First-principles data

formula	space group	system	method	remark	result	observed
HfS3	P21/m	-	rVV10	-	average volume per atom 21.0 Å³ per atom	-
VPd2Au	P4/mmm	uniaxially strained by +0.75% along [100]	rSCAN	-	D(E) averaged from about 0.2 eV below to about 0.2 eV above EF 0.841 states/eV per atom; average Fermi velocity 4.250 10⁵ m/s	-
Sr2CN2F2	P-3m1	-	GLLB-SC	-	calculated E_gap 7.34 eV	-
AgPO3	C2/m	-	optB88-vdW	-	E_form -1.54 eV atom⁻¹	-
Sn4Ge2SeTe5	P3m1	-	B1WC	-	calculated E_gap 0.65 eV	-
ZrTaNb	I4mm	-	PET-OMat-S (machine-learned potential)	-	bulk elastic modulus 126 GPa	-
Al8P4As3Sb	P3m1	-	GFN1-xTB (tight binding)	without LO-TO splitting	top zone-centre optical mode 464 cm⁻¹	-
Ti2Sn	P63/mmc	(0001)-plane biaxial strain: -3%	r²SCAN-L	-	D(E) averaged from about 0.2 eV below to about 0.2 eV above EF 0.549 states/eV per atom; strain energy 35.12 meV per atom; ⟨σ∥⟩ (tension positive) -10.56 GPa	-
MgZn3Se4	R3m	on the lattice of CdZn3Se4	GGA-PBEsol	-	wavenumber of the lowest-lying optical phonon at the Brillouin zone centre (negative if imaginary) 38.69 cm⁻¹	-
Sr2AuCu	R3m	-	r²SCAN	-	calculated E_gap 0.00 eV	-
W3Fe5	P4/mmm	under an applied pressure of 1.5 GPa	MACE-MPA-0 (machine-learned potential)	-	wavenumber of the lowest-lying optical phonon at the Brillouin zone centre (negative if imaginary) 66.09 cm⁻¹	-
YVS4	P-1	-	rVV10	-	bulk elastic modulus 23 GPa	-
CrPt3	Pm-3m	in the CrAu3 lattice	GGA-PBEsol	-	D(E) averaged from about 0.2 eV below to about 0.2 eV above EF 1.546 states/eV per atom; average Fermi velocity 2.572 10⁵ m/s; spin polarization ratio near the Fermi energy 55.05 %; largest on-site spin moment 2.959 Bohr magnetons	unstrained CrPt3 (Pm-3m): ordered moment 2.22 μB (for Cr, 300 K, ordered alloy)
In3Ga4As7	R3m	-	PET-OMat-S+D3(BJ) (machine-learned potential)	-	wavenumber of the lowest-lying optical phonon at the Brillouin zone centre (negative if imaginary) 25.46 cm⁻¹; κl,avg (300 K) 11.61 W m-1 K-1; κL (⊥ c, 300 K) 12.56 W m-1 K-1; c-axis lattice thermal conductivity at room temperature 9.703 W m-1 K-1; average lattice thermal conductivity of the isotopically pure crystal at room temperature 11.68 W m-1 K-1	-
MgCdTe2	P-4m2	(001)-plane biaxial strain: -1.2%	LAK	-	average volume per atom 35.8 Å³ per atom	-
Na4CaSb2	R-3m	-	GGA-PBEsol	-	mh* (harmonic average over directions) 0.455 m_e; Voigt–Reuss–Hill shear modulus 14.45 GPa; polycrystalline Young's modulus (Hill) 36.51 GPa; elastic stiffness constant C11 50.75 GPa; elastic stiffness constant C12 24.51 GPa	-